| formula | symmetry | method | remark | ΔE_mix vs. Pmmn CsRbO2 and Pmmn RbNaO2 [meV/atom] |
|---|---|---|---|---|
| CsRb6Na5O12 (cesium rubidium sodium oxide) | Pmm2, orthorhombic | MACE-MPA-0 (machine-learned potential) | doubtful: the cell and its end members may not have kept one structure | 20.78 |
| CsRb3Na2O6 (cesium rubidium sodium oxide) | Pmm2, orthorhombic | MACE-MPA-0 (machine-learned potential) | doubtful: the cell and its end members may not have kept one structure | 22.22 |